Computed values

Crystal  Symmetry  lab value  Method  Elastic shear modulus [GPa]  Young modulus [GPa]  Poisson's ratio ν  Calculated density [g cm⁻³]  Bulk modulus of elasticity [GPa]  A$_{U}$
HfPt$_{5}$  No. 65  -  DFT-r2SCAN  87.8  236  0.34  20.1  248  0.40
(NH4)2NaGaF6  Fm-3m  -  DFT-r2SCAN  18.1  47.9  0.32  2.66  44.7  0.03
FeSbTe  No. 14  density = 7.97 g/cm³ (arsenopyrite type, 298 K, X-ray density)  DFT-r2SCAN  63.2  147  0.16  7.91  68.3  1.1
CsMoP$_{2}$O$_{7}$  No. 14  -  r2SCAN+U  36.8  91.7  0.25  4.00  59.4  1.2
ScCr$_{6}$Ge$_{6}$  No. 38  -  DFT-r2SCAN  86.7  197  0.14  6.66  87.6  0.15
Fe$_{6}$NiPt  No. 65  -  DFT-r2SCAN  72.9  194  0.33  9.91  191  1.7
Ba4Mn2O7  Cmce  -  r2SCAN+U  47.1  121  0.29  6.04  94.4  0.09
SrMgAgSi$_{2}$  No. 119  -  DFT-r2SCAN  49.1  118  0.20  4.35  65.3  0.14